Calculated properties

r2SCAN+rVV10 predicts that orthorhombic NaH<sub>2</sub>I [No. 59] has an intralayer electron effective mass of 0.33 m0, an electron DOS mass m<sub>de</sub> of 0.40 m0, an effective density of states at the conduction band edge at 300 K of 6.2e+18 per cm³, a splitting between the lowest and second-lowest conduction bands of 0.81 eV, a hole mass of 1.4 m0 and an effective hole mass in the layer plane of 0.92 m0.
r2SCAN+rVV10 predicts that monoclinic Ag<sub>3</sub>Sb<sub>2</sub>F<sub>18</sub> [No. 14] has an intralayer electron effective mass of 11 m0, an electron DOS mass m<sub>de</sub> of 15 m0, an effective density of states at the conduction band edge at 300 K of 1.5e+21 per cm³, an energy distance to the next-lowest conduction band with the same spin orientation of 0.28 eV, a hole DOS mass m<sub>dh</sub> of 19 m0 and a 300 K effective density of valence-band states N<sub>V</sub> of 2.1e+21 per cm³.
r2SCAN+rVV10 gives triclinic Na<sub>3</sub>P<sub>3</sub>O<sub>9</sub>·6H<sub>2</sub>O [No. 2] an intralayer electron effective mass of 0.58 m0, an electron DOS mass m<sub>de</sub> of 0.56 m0, an effective density of states at the conduction band edge at 300 K of 1.1e+19 per cm³, a splitting between the lowest and second-lowest conduction bands of 1.65 eV, a hole DOS mass m<sub>dh</sub> of 16 m0 and a 300 K effective density of valence-band states N<sub>V</sub> of 1.7e+21 per cm³.
r2SCAN+rVV10 predicts that orthorhombic USeI [No. 59] has an intralayer electron effective mass of 1.9 m0, an electron DOS mass m<sub>de</sub> of 3.8 m0, an effective density of states at the conduction band edge at 300 K of 1.9e+20 per cm³, an energy distance to the next-lowest conduction band with the same spin orientation of 0.00 eV, a hole DOS mass m<sub>dh</sub> of 23 m0 and a 300 K effective density of valence-band states N<sub>V</sub> of 2.8e+21 per cm³.
r2SCAN+rVV10 gives triclinic C₁₃H₇CdNO₅ [P1̄] an intralayer electron effective mass of 6.0 m0, an electron DOS mass m<sub>de</sub> of 5.3 m0, an effective density of states at the conduction band edge at 300 K of 3.1e+20 per cm³, a splitting between the lowest and second-lowest conduction bands of 0.02 eV, a hole mass of 11 m0 and an effective hole mass in the layer plane of 8.9 m0.
r2SCAN+rVV10 predicts that orthorhombic AgGaP<sub>2</sub>S<sub>6</sub> [No. 61] has an intralayer electron effective mass of 0.58 m0, an electron DOS mass m<sub>de</sub> of 0.63 m0, an effective density of states at the conduction band edge at 300 K of 1.3e+19 per cm³, a splitting between the lowest and second-lowest conduction bands of 0.04 eV, a hole mass of 6.4 m0 and an effective hole mass in the layer plane of 4.8 m0.
r2SCAN+rVV10 predicts that monoclinic TiSbO<sub>3</sub>Cl [No. 12] has an intralayer electron effective mass of 1.4 m0, an electron DOS mass m<sub>de</sub> of 3.5 m0, an effective density of states at the conduction band edge at 300 K of 1.7e+20 per cm³, a splitting between the lowest and second-lowest conduction bands of 0.22 eV, a hole mass of 2.1 m0 and an effective hole mass in the layer plane of 1.5 m0.
r2SCAN+rVV10 predicts that monoclinic HfSe<sub>2</sub>S [No. 11] has an intralayer electron effective mass of 0.21 m0, an electron DOS mass m<sub>de</sub> of 1.5 m0, an effective density of states at the conduction band edge at 300 K of 4.5e+19 per cm³, a splitting between the lowest and second-lowest conduction bands of 0.14 eV, a hole mass of 1.1 m0 and an effective hole mass in the layer plane of 0.73 m0.
r2SCAN+rVV10 gives orthorhombic WO<sub>2</sub>F<sub>2</sub> (tungsten dioxydifluoride) [No. 63] an intralayer electron effective mass of 0.79 m0, an electron DOS mass m<sub>de</sub> of 5.3 m0, an effective density of states at the conduction band edge at 300 K of 3.1e+20 per cm³, a splitting between the lowest and second-lowest conduction bands of 0.00 eV, a hole mass of 1.7 m0 and an effective hole mass in the layer plane of 1.1 m0.
r2SCAN+rVV10 predicts that monoclinic C<sub>10</sub>H<sub>10</sub>N<sub>2</sub>O<sub>7</sub>S<sub>2</sub>Zn<sub>2</sub> [No. 15] has an intralayer electron effective mass of 5.7 m0, an electron DOS mass m<sub>de</sub> of 7.2 m0, an effective density of states at the conduction band edge at 300 K of 4.8e+20 per cm³, a splitting between the lowest and second-lowest conduction bands of 0.00 eV, a hole mass of 7.2 m0 and an effective hole mass in the layer plane of 6.9 m0.
r2SCAN+rVV10 predicts that orthorhombic AcTeI [No. 59] has an intralayer electron effective mass of 0.66 m0, an electron DOS mass m<sub>de</sub> of 0.69 m0, an effective density of states at the conduction band edge at 300 K of 1.4e+19 per cm³, a splitting between the lowest and second-lowest conduction bands of 0.43 eV, a hole mass of 0.43 m0 and an effective hole mass in the layer plane of 0.28 m0.
r2SCAN+rVV10 predicts that C2H6CsF2Ga [C2/c] has an intralayer electron effective mass of 0.57 m0, an electron DOS mass m<sub>de</sub> of 0.55 m0, an effective density of states at the conduction band edge at 300 K of 1e+19 per cm³, a splitting between the lowest and second-lowest conduction bands of 1.33 eV, a hole mass of 9.2 m0 and an effective hole mass in the layer plane of 12 m0.
r2SCAN+U+rVV10 gives orthorhombic BaNiCl<sub>5</sub> [No. 71] an intralayer electron effective mass of 1.6 m0, an electron DOS mass m<sub>de</sub> of 8.6 m0, an effective density of states at the conduction band edge at 300 K of 6.3e+20 per cm³, an energy distance to the next-lowest conduction band with the same spin orientation of 1.51 eV, a hole mass of 1.9 m0 and an effective hole mass in the layer plane of 1.3 m0.
r2SCAN+U+rVV10 gives monoclinic Sn<sub>2</sub>WF<sub>8</sub> [No. 12] an intralayer electron effective mass of 42 m0, an electron DOS mass m<sub>de</sub> of 10 m0, an effective density of states at the conduction band edge at 300 K of 8.2e+20 per cm³, an energy distance to the next-lowest conduction band with the same spin orientation of 1.26 eV, an E<sub>CBM</sub>(opposite spin) − E<sub>CBM</sub> of 0.91 eV and a hole mass of 6.1 m0.
r2SCAN+U+rVV10 predicts that monoclinic NiH<sub>2</sub>I<sub>2</sub> [No. 12] has an intralayer electron effective mass of 2.2 m0, an electron DOS mass m<sub>de</sub> of 7.8 m0, an effective density of states at the conduction band edge at 300 K of 5.4e+20 per cm³, an energy distance to the next-lowest conduction band with the same spin orientation of 0.00 eV, a hole mass of 0.84 m0 and an effective hole mass in the layer plane of 0.56 m0.
r2SCAN+rVV10 gives MgGeS3 [C2/m] an intralayer electron effective mass of 0.27 m0, an electron DOS mass m<sub>de</sub> of 0.67 m0, an effective density of states at the conduction band edge at 300 K of 1.4e+19 per cm³, a splitting between the lowest and second-lowest conduction bands of 0.39 eV, a hole mass of 1.4 m0 and an effective hole mass in the layer plane of 2.0 m0.
r2SCAN+rVV10 gives monoclinic MgICl [No. 12] an intralayer electron effective mass of 0.44 m0, an electron DOS mass m<sub>de</sub> of 0.83 m0, an effective density of states at the conduction band edge at 300 K of 1.9e+19 per cm³, a splitting between the lowest and second-lowest conduction bands of 0.26 eV, a hole mass of 0.85 m0 and an effective hole mass in the layer plane of 0.58 m0.
DFT-r2SCAN predicts that KTlO [C2/m] has an intralayer electron effective mass of 0.47 m0, an electron DOS mass m<sub>de</sub> of 0.68 m0, an effective density of states at the conduction band edge at 300 K of 1.4e+19 per cm³, a splitting between the lowest and second-lowest conduction bands of 1.44 eV, a hole mass of 1.7 m0 and an effective hole mass in the layer plane of 1.9 m0.
r2SCAN+rVV10 gives orthorhombic InCl<sub>2</sub>F [No. 71] an intralayer electron effective mass of 0.40 m0, an electron DOS mass m<sub>de</sub> of 0.44 m0, an effective density of states at the conduction band edge at 300 K of 7.2e+18 per cm³, a splitting between the lowest and second-lowest conduction bands of 3.95 eV, a hole mass of 3.4 m0 and an effective hole mass in the layer plane of 6.2 m0.
r2SCAN+rVV10 gives triclinic CuC<sub>3</sub>N<sub>3</sub>H<sub>4</sub>Br [No. 2] an intralayer electron effective mass of 2.6 m0, an electron DOS mass m<sub>de</sub> of 5.0 m0, an effective density of states at the conduction band edge at 300 K of 2.8e+20 per cm³, a splitting between the lowest and second-lowest conduction bands of 0.11 eV, a hole mass of 16 m0 and an effective hole mass in the layer plane of 13 m0.
r2SCAN+rVV10 predicts that Ag2PuBr8 [C2/m] has an intralayer electron effective mass of 7.9 m0, an electron DOS mass m<sub>de</sub> of 8.5 m0, an effective density of states at the conduction band edge at 300 K of 6.2e+20 per cm³, an energy distance to the next-lowest conduction band with the same spin orientation of 0.12 eV, a hole mass of 1.9 m0 and an effective hole mass in the layer plane of 1.4 m0.
r2SCAN+rVV10 gives monoclinic Pb<sub>2</sub>CdO<sub>2</sub>Cl<sub>2</sub> [No. 12] an intralayer electron effective mass of 0.41 m0, an electron DOS mass m<sub>de</sub> of 0.87 m0, an effective density of states at the conduction band edge at 300 K of 2e+19 per cm³, a splitting between the lowest and second-lowest conduction bands of 0.52 eV, a hole mass of 1.6 m0 and an effective hole mass in the layer plane of 1.5 m0.
r2SCAN+U+rVV10 predicts that triclinic MnPO<sub>3</sub>F·2H<sub>2</sub>O [No. 2] has an intralayer electron effective mass of 0.49 m0, an electron DOS mass m<sub>de</sub> of 0.49 m0, an effective density of states at the conduction band edge at 300 K of 8.6e+18 per cm³, an energy distance to the next-lowest conduction band with the same spin orientation of 0.95 eV, a hole mass of 11 m0 and an effective hole mass in the layer plane of 19 m0.
r2SCAN+rVV10 predicts that triclinic Cu<sub>2</sub>Br<sub>13</sub> [No. 2] has an intralayer electron effective mass of 6.4 m0, an electron DOS mass m<sub>de</sub> of 7.9 m0, an effective density of states at the conduction band edge at 300 K of 5.6e+20 per cm³, an energy distance to the next-lowest conduction band with the same spin orientation of 0.94 eV, a hole mass of 4.5 m0 and an effective hole mass in the layer plane of 3.3 m0.